{"compound": "SnAlPbLaO₆", "space_group": "F4̄3m, cubic", "method": "MACE-MPA-0 (machine-learned potential)", "atomic volume [Å³ per atom]": 12}
{"compound": "KAgSnF6", "space_group": "F-43m", "method": "PBEsol", "remark": "doubtful: it includes the strain energy of another functional's geometry", "heat of formation [eV per atom]": -2.3}
{"compound": "Ti₂CN", "space_group": "R3̄m, rhombohedral", "system": "at 2.5 GPa", "method": "PBEsol", "a [angstrom]": 2.994, "c [angstrom]": 14.69, "calculated density [g/cm3]": 5.318, "mean nearest-neighbor separation [angstrom]": 2.117, "minimum distance from Ti to its nearest neighbors [angstrom]": 2.115, "largest Ti–ligand distance in the first coordination shell [angstrom]": 2.122}
{"compound": "Al8As7Sb", "space_group": "Pm", "system": "-2.4% uniaxial strain along [010]", "method": "HSEsol", "calculated smallest direct gap [eV]": 1.815}
{"compound": "CaMnFeP2", "space_group": "I-4m2", "method": "LAK", "N(E) within ~0.2 eV of EF [states/eV per atom]": 0.794}
{"compound": "SnSi7", "space_group": "P-43m", "method": "optB88-vdW", "calculated smallest direct gap [eV]": 0.396}
{"compound": "Ni₂CoFe₂", "space_group": "R3̄m, rhombohedral", "system": "+0.75% biaxial strain in the (0001) plane", "method": "PBEsol", "N(E) within ~0.2 eV of EF [states/eV per atom]": 1.128, "electron spin polarization in an energy window around EF [%]": -58.79, "maximum local spin moment [Bohr magnetons]": 2.417, "strain energy per atom [meV per atom]": 1.499, "⟨σ∥⟩ (tension positive) [GPa]": 3.329}
{"compound": "K2TaNbO6", "space_group": "R3m", "system": "-2.25% biaxial strain in the (0001) plane, other dimensions held", "method": "HSE06", "remark": "doubtful: the cell may not be fully relaxed", "calculated band gap [eV]": 3.3, "experiment": "unstrained KTa0.5Nb0.5O3 (alloy): band gap 3.6 eV"}
{"compound": "Cd3Mg3SSe5", "space_group": "P3m1", "method": "PET-OMAD-S (machine-learned potential)", "heat of formation [eV per atom]": -0.9}
{"compound": "Cd₅Se₄Te", "space_group": "I4̄m2, tetragonal", "method": "revPBE+D3(BJ)", "average electron effective mass [m_e]": 0.06}
{"compound": "Hf₄C₃N", "space_group": "R3̄m, rhombohedral", "system": "-2.4% biaxial strain in the (11-20) plane", "method": "PBEsol", "out-of-plane strain ε⊥ for the (112̄0) orientation [%]": 1.270}
{"compound": "ScBN₂", "space_group": "P3m1, trigonal", "method": "PBE", "calculated band gap [eV]": 2.1}
{"compound": "Nb₃AsP₂", "space_group": "Cm, monoclinic", "system": "Cm order with 50% unlike pairs", "method": "r2SCAN", "heat of formation [eV per atom]": -1.0}
{"compound": "CrTi₂N₃", "space_group": "P3̄m1, trigonal", "method": "PET-OMat-S (machine-learned potential)", "atomic volume [Å³ per atom]": 9}
{"compound": "Ag₂IBr", "space_group": "Imm2, orthorhombic", "method": "revTPSS", "remark": "doubtful: it includes the strain energy of another functional's geometry", "heat of formation [eV per atom]": -0.2}
{"compound": "FeMnTa₂", "space_group": "P4/mmm, tetragonal", "method": "WC", "remark": "doubtful", "⟨vF⟩ [10⁵ m/s]": 3.479}
{"compound": "LaYTa2O8", "space_group": "P2", "method": "PBEsol", "calculated band gap [eV]": 3.9}
{"compound": "GeSb₂Se₂Te₂", "system": "atomically thin sheet", "method": "r²SCAN+rVV10", "remark": "doubtful", "E_vac − E_VBM [eV]": 5.9}
{"compound": "nickel oxide", "space_group": "P4₂/mmc, tetragonal", "system": "+1% uniaxial strain along [100]", "method": "LDA", "frequency of the lowest Γ-point optical mode (negative values denote imaginary frequencies) [1/cm]": 223.5}
{"compound": "WC-type hafnium nitride", "method": "revPBE", "remark": "doubtful: it includes the strain energy of another functional's geometry", "relative energy vs. the P63/mmc polymorph [meV per atom]": 356.8}
{"compound": "NiPdCo", "space_group": "P3m1, trigonal", "system": "-1% biaxial strain in the (11-20) plane", "method": "PBE", "atomic volume [Å³ per atom]": 12}
{"compound": "PbCd2SSe2", "space_group": "P-3m1", "system": "+3.6% biaxial strain in the (0001) plane, other dimensions held", "method": "PET-MAD-S 1.6 (machine-learned potential)", "strain energy per atom [meV per atom]": 25.23, "⟨σ∥⟩ (tension positive) [GPa]": 4.327}
{"compound": "Ba2SrTi3O9", "space_group": "Cmmm", "system": "+3% biaxial strain in the (001) plane", "method": "rigid-ion Morse (force field)", "strain energy per atom [meV per atom]": 14.26, "⟨σ∥⟩ (tension positive) [GPa]": 5.812}
{"compound": "LaSiGeTaO₈", "space_group": "I4̄m2, tetragonal", "method": "LDA", "heat of formation [eV per atom]": -2.9}
{"compound": "Ga₂ZnAs₂", "space_group": "Cmmm, orthorhombic", "method": "r2SCAN", "calculated density [g/cm3]": 6.203, "mean nearest-neighbor separation [angstrom]": 2.642, "a [angstrom]": 3.777, "cell parameter along the b axis [angstrom]": 18.70, "c [angstrom]": 2.688, "mean bond length between the Zn site and its 6 nearest neighbours [angstrom]": 2.660}
{"compound": "ZnSiCl6", "space_group": "R-3", "method": "PBE", "B0 [GPa]": 31}
{"compound": "half-Heusler CuMgSb", "system": "-1.5% biaxial strain in the (001) plane", "method": "PBEsol", "N(E) within ~0.2 eV of EF [states/eV per atom]": 0.141, "strain energy per atom [meV per atom]": 3.800, "⟨σ∥⟩ (tension positive) [GPa]": -2.004}
{"compound": "Sn3SiO8", "space_group": "Pmmm", "method": "PBE", "mh* (harmonic average over directions) [m_e]": 1.859}
{"compound": "HfY₂GeO₇", "space_group": "Cm, monoclinic", "system": "at 5 GPa", "method": "MACE-MPA-0 (machine-learned potential)", "atomic volume [Å³ per atom]": 12}
{"compound": "NbRuSr₂O₆", "space_group": "I4/m, tetragonal", "system": "-1.5% biaxial strain in the (001) plane", "method": "PBE", "N(E) within ~0.2 eV of EF [states/eV per atom]": 0.340, "electron spin polarization in an energy window around EF [%]": -68.15, "maximum local spin moment [Bohr magnetons]": 0.644}
{"compound": "SiGe₁₅", "space_group": "P3m1, trigonal", "system": "+2% biaxial strain in the (0001) plane", "method": "PBEsol", "out-of-plane strain ε⊥ for the (0001) orientation [%]": -0.830}
{"compound": "Co₄ZrSc", "space_group": "F4̄3m, cubic", "method": "PBE", "remark": "doubtful: it includes the strain energy of another functional's geometry", "heat of formation [eV per atom]": -0.3}